Q: What does HSE06 hybrid DFT give for trigonal MnAs2O6 (space group P-31m) (on the lattice of MnSb2O6)?
A: The magnetic moment is 0.56 μB per atom.

Q: What does DFT (PBEsol) give for cubic ErPdAs (space group F-43m)?
A: The magnetic moment is 0.92 μB per atom.

Task: estimate the BEEF-vdW result for monoclinic MnRhO4 (space group P21).
Answer: magnetic moment 0.34 μB per atom

Task: estimate the HSE06 hybrid DFT result for orthorhombic URh2Si2 (space group Fmmm) (+2.25% biaxial strain in the (110) plane).
Answer: magnetic moment 0.00 μB per atom

Q: What does PBEsol+SOC give for tetragonal Ba2UCrO6 (space group P4/mmm) (P4/mmm order with 67% unlike pairs)?
A: The magnetic moment is 0.38 μB per atom.

Task: estimate the DFT (PBEsol) result for cubic RhCo2 (space group Fd-3m).
Answer: magnetic moment 1.52 μB per atom

Q: What does rVV10 give for orthorhombic Mo2TiVSe8 (space group Pmm2)?
A: The magnetic moment is 0.05 μB per atom.

Task: estimate the r2SCAN meta-GGA result for Cs2RhF6 (space group P-3m1).
Answer: magnetic moment 0.11 μB per atom

Task: estimate the r2SCAN meta-GGA result for Dy6Al2O (space group Fm-3m).
Answer: magnetic moment 3.24 μB per atom

Q: What does r²SCAN+rVV10 give for cubic YMnNi4 (space group F-43m)?
A: The magnetic moment is 0.93 μB per atom.

Task: estimate the DFT (PBEsol) result for monoclinic Pd6Co (space group C2/m).
Answer: magnetic moment 0.60 μB per atom

Q: What does DFT (PBEsol) give for tetragonal La5TiSe4 (space group I4/m)?
A: The magnetic moment is 0.30 μB per atom.